{"formula": "bare TiN(100) surface", "case": "ordered monolayer of the thiol C7H8S (R-SH → RS* + ½ H2, R = benzyl), packing density 3.2 molecules/nm², 2 per supercell", "xc": "rev-vdW-DF2", "remark": "this kind of calculation missed its lab check", "film thickness from the topmost atom of the uncoated substrate to the topmost atom of the monolayer, ignoring hydrogen [Å]": 6.0}